{"formula": "Bi2Ca4Sb", "sg": "I4/mcm", "xc": "PBE", "density [g/cm³]": 5.01, "energy above competing phases [meV/atom]": 81, "cohesive energy [eV/atom]": 3.02, "states at Fermi level [per eV per atom]": 0.35}
{"formula": "CsCa3I6", "sg": "P-1", "xc": "HSE06", "theoretical least direct gap [eV]": 1.91, "theoretical band gap with spin-orbit coupling [eV]": 1.86}